Computed values

Compound & Case & Functional & Remark & Infrared intensity (per cell, summed over both in-plane directions) [km/mol] \\
\hline
dehydroxylated α-quartz SiO$_{2}$(0001) with a siloxane-bridge termination & band of the umbrella of CH3 bonded to Si (3 modes per cell) at the reacting site after the step SiMe3(NMe2) → SiMe3* + NMe2*, 1.4 nm² cell & DFT-PBEsol & not checked against measurements; the product may have lower forms; rough, from few k-points & 100 \\